Calculated properties

## Ta2WMo2S10, ultrathin sheet
HISS results
vacuum work function: 6.24 eV

## thortveitite-type Sc2Ge2O7 [C2/m], Sn substituting for Ge, 1 in 6
DFT-HSE06 results
calculated largest eigenvalue gap in the neighborhood of the Fermi level: 5.886 eV
calculated gap between the highest occupied and lowest unoccupied levels: 5.886 eV

## InGaSeTe [P63mc]
HSE06+D3 results
lattice constant a: 4.052 angstrom
lattice parameter c: 17.28 angstrom
crystallographic density D_x: 5.285 g cm⁻³
mean nearest-neighbor separation: 2.638 angstrom
average layer spacing d_avg: 8.642 angstrom

## Y4PtZn2Al [#166]
DFT-r2SCAN results
lattice constant a: 5.025 angstrom
lattice parameter c: 24.54 angstrom

## Ir4Co [#12]
r2SCAN+rVV10 results
electronic density of states near the Fermi level (within about 0.4 eV): 0.904 states/eV per atom
DOS spin polarization near E_F: -12.05 %
maximum site-projected spin moment: 1.984 Bohr magnetons

## AuCoS2 [#13], Pb dopant on an Au site, 1-in-8 replacement
DFT-r2SCAN results
calculated largest eigenvalue gap in the neighborhood of the Fermi level: 0.246 eV
calculated gap between the highest occupied and lowest unoccupied levels: 0.000 eV

## BaZn2Ga6 [#123], Al dopant on a Ga site (10-fold site), 1-in-24 replacement
SOGGA results
remark: doubtful: it includes the strain energy of another functional's geometry
ΔE_sub: -0.02 eV

## VPt2Pd [#123], neutral interstitial N, supercell of 32 atoms
vdW-DF2 results
electronic density of states near the Fermi level (within about 0.4 eV): 1.048 states/eV per atom
DOS spin polarization near E_F: 49.36 %
net μ_spin per cell: 9.6 Bohr magnetons
maximum site-projected spin moment: 1.237 Bohr magnetons